Relaxed structures from a DFT study of a regular O atom near the interface of SiO2 on 4H-SiC(1-100)

They can include metastable forms and reference structures, such as a clean host or a free molecule. Learned potentials proposed many of the starting structures, and made any amorphous part.

A reaction's end (C80H5O69Si112, charge +1), relaxed in HSE06:
266
Lattice="12.3112 0 0 0 10.0772 0 -0.1149 0.7693 25.09" pbc="T T T"
Si 7.628 5.166 0.196
Si 4.531 5.281 0.185
C 7.767 7.072 0.206
C 4.611 7.194 0.165
H 3.041 10.03 0.186
Si 1.483 5.295 0.327
C 1.495 7.184 0.252
Si 10.751 5.146 0.366
C 10.745 7.038 0.376
Si 6.1 2.693 1.15
Si 3.031 2.787 1.133
C 9.155 4.542 1.142
C 6.078 4.578 1.062
Si 3.061 7.763 1.139
Si 6.17 7.772 1.062
Si 12.299 2.65 1.17
Si 9.189 2.698 1.24
C 12.304 4.537 1.186
C 3.038 4.68 1.196
Si 9.217 7.758 1.207
Si 12.284 7.761 1.191
C 3.048 9.632 1.21
C 12.238 9.639 1.207
C 6.172 9.656 1.174
C 9.196 9.653 1.195
Si 1.503 0.196 2.049
Si 4.597 0.205 2.03
C 1.533 2.089 2.041
C 4.554 2.103 2.014
Si 7.669 0.191 2.099
Si 10.727 0.188 2.105
C 7.637 2.087 2.079
C 10.747 2.082 2.083
Si 6.113 5.219 2.88
Si 9.182 5.214 2.922
C 3.057 7.14 2.928
C 6.152 7.118 2.861
Si 12.285 5.203 2.954
Si 3.048 5.254 2.955
C 9.21 7.109 2.957
C 12.288 7.103 2.951
Si 1.515 2.709 3.819
Si 4.573 2.712 3.801
Si 7.654 2.709 3.834
Si 10.744 2.706 3.839
C 1.513 4.599 3.849
C 4.588 4.603 3.812
C 7.646 4.596 3.809
C 10.729 4.593 3.823
Si 1.515 7.75 3.826
Si 7.667 7.738 3.814
Si 10.75 7.734 3.839
Si 4.607 7.755 3.785
C 1.502 9.637 3.829
C 4.598 9.643 3.812
C 7.671 9.626 3.855
C 10.738 9.623 3.862
Si 3.05 0.187 4.698
Si 6.127 0.19 4.708
Si 9.206 0.185 4.736
Si 12.282 0.188 4.722
C 3.046 2.083 4.703
C 6.114 2.083 4.696
C 9.203 2.082 4.723
C 12.284 2.084 4.715
Si 1.504 5.23 5.616
Si 4.589 5.231 5.582
Si 7.659 5.229 5.586
Si 10.735 5.229 5.596
C 1.511 7.124 5.612
C 4.599 7.127 5.576
C 7.668 7.121 5.594
C 10.746 7.118 5.613
Si 3.041 2.708 6.467
Si 6.124 2.707 6.457
Si 9.21 2.709 6.491
Si 12.274 2.71 6.482
C 3.051 4.599 6.496
C 6.12 4.595 6.468
C 9.203 4.598 6.486
C 12.265 4.599 6.501
Si 3.058 7.745 6.476
Si 6.134 7.749 6.469
Si 9.208 7.747 6.487
Si 12.279 7.746 6.498
C 3.046 9.634 6.48
C 6.132 9.636 6.483
C 9.214 9.635 6.508
C 12.28 9.634 6.499
C 4.586 2.08 7.325
Si 4.588 10.263 7.345
C 1.495 2.083 7.359
C 7.664 2.083 7.354
C 10.75 2.093 7.402
Si 1.505 10.266 7.368
Si 7.672 10.267 7.366
Si 10.752 10.271 7.393
Si 6.122 5.23 8.228
C 6.144 7.12 8.243
Si 3.049 5.228 8.272
Si 9.207 5.233 8.259
Si 12.253 5.231 8.276
C 3.06 7.121 8.269
C 9.21 7.125 8.268
C 12.27 7.123 8.287
Si 1.481 2.701 9.12
Si 4.59 2.708 9.068
Si 7.666 2.712 9.114
C 1.482 4.591 9.143
C 7.654 4.599 9.1
Si 1.509 7.749 9.14
Si 4.621 7.736 9.13
Si 7.675 7.753 9.142
C 4.595 9.619 9.116
C 7.683 9.638 9.142
Si 10.751 2.719 9.185
C 4.604 4.597 9.162
C 10.721 4.611 9.219
Si 10.73 7.754 9.178
C 1.499 9.635 9.153
C 10.758 9.644 9.177
C 3.05 2.052 9.91
C 6.106 2.069 9.947
C 9.195 2.09 10.025
Si 3.058 10.233 9.992
Si 6.129 10.263 9.977
Si 9.219 10.282 10.04
C -0.013 2.103 10.116
Si -0.022 10.275 10.082
Si 7.646 5.243 10.837
Si 1.46 5.241 10.894
C 1.513 7.13 10.923
C 4.664 7.117 10.925
C 7.68 7.138 10.931
Si 4.641 5.226 10.954
Si 10.705 5.265 11.02
C 10.71 7.157 10.991
Si 3.027 2.698 11.599
Si 6.074 2.67 11.684
C 3.02 4.588 11.725
Si 3.104 7.715 11.74
C 6.14 9.679 11.75
Si 9.212 2.691 11.794
C 6.193 4.545 11.842
C 9.104 4.576 11.805
Si -0.033 7.768 11.803
Si 6.179 7.806 11.821
C 3.075 9.58 11.778
C 9.225 9.703 11.831
Si -0.018 2.753 11.929
C 12.254 4.651 11.928
Si 9.175 7.829 11.86
C -0.015 9.631 11.886
C 4.519 2.096 12.578
C 7.603 2.122 12.621
Si 4.596 10.271 12.63
Si 7.653 10.336 12.649
C 1.62 2.054 12.667
C 10.734 2.088 12.723
Si 1.573 10.218 12.69
Si 10.764 10.29 12.797
O 8.665 4.958 13.173
O 3.257 6.946 13.211
O 12.246 7.104 13.305
Si 2.903 5.381 13.366
Si 7.138 4.418 13.477
O 6.392 7.495 13.455
O 8.974 7.578 13.491
Si 0.053 5.51 13.611
H 10.667 2.477 13.747
O 7.307 2.825 13.868
O 2.145 2.528 13.961
H 4.628 9.843 14.044
Si 3.772 2.701 14.115
O 1.546 5.225 14.182
O 1.768 9.702 14.214
O 7.603 9.743 14.167
O 3.974 4.446 14.295
Si 7.665 8.122 14.313
H 4.957 4.765 14.429
O 10.834 9.815 14.366
O 6.302 4.99 14.768
O 11.388 5.115 14.828
O 4.321 2.184 15.501
Si 1.804 8.99 15.663
O 2.849 7.732 15.751
O 7.659 7.84 15.899
Si 11.21 9.403 15.896
O 0.275 8.529 15.961
O 11.082 3.107 16.45
Si 11.415 4.688 16.392
Si 6.166 5.149 16.421
O 5.151 6.404 16.526
O 9.978 8.662 16.612
O 2.352 10.101 16.723
O 11.541 0.62 16.782
O 7.664 5.202 16.904
Si 4.028 7.523 16.864
Si 4.277 2.85 16.986
O 3.025 3.848 17.13
O 5.561 3.815 17.096
O 0.554 4.921 17.102
O 4.674 9.012 17.111
O 10.276 5.467 17.209
Si 8.51 8.351 17.223
Si 11.743 2.031 17.463
O 0.987 2.414 17.697
Si 3.633 10.133 17.726
O 4.248 1.546 17.93
Si 1.586 3.911 17.854
Si 8.849 5.506 17.954
O 7.786 9.626 17.958
O 3.275 7.1 18.23
O 8.606 7.094 18.282
O 11.076 2.143 18.915
O 8.761 4.344 19.084
O 3.203 9.592 19.184
O 1.83 4.316 19.389
Si 8.011 10.193 19.502
Si 3.338 8.016 19.573
O 9.58 9.781 19.631
O 7.87 1.775 19.778
O 4.812 7.769 20.161
Si 8.521 3.249 20.296
O 11.693 8.178 20.368
Si 11.28 2.179 20.522
O 2.074 7.629 20.462
O 7.001 9.308 20.461
Si 10.663 9.386 20.762
Si 1.211 4.345 20.886
O 9.897 2.833 21.037
O 0.193 3.098 21.016
O 0.404 5.748 21.047
O 11.508 0.665 21.052
Si 0.61 7.356 21.08
Si 6.104 8.069 21.082
O 6.924 6.678 21.253
O 7.775 4.19 21.422
O 2.434 4.15 21.959
O 9.671 8.979 21.96
Si 7.795 5.648 22.171
O 9.231 6.431 22.354
O 5.484 8.358 22.535
O 0.633 7.897 22.587
Si 9.37 7.89 23.082
O 2.936 8.979 23.135
Si 2.743 4.512 23.508
Si 4.473 8.939 23.63
O 7.318 5.465 23.721
Si 1.408 8.796 23.661
O 0.76 10.302 23.7
O 4.092 5.422 23.768
O 4.97 10.499 23.757
O 7.649 0.902 23.88
O 10.492 0.873 23.912
O 1.458 5.423 23.921
O 7.998 8.235 23.923
H 10.686 5.499 24.045
O 10.643 8.114 24.061
Si 11.981 1.039 24.581
Si 6.175 1.121 24.572
Si 9.07 1.209 24.621
O 2.86 3.266 24.58
O -0.092 2.654 24.784
O 5.962 2.727 24.764
O 9.082 2.829 24.831
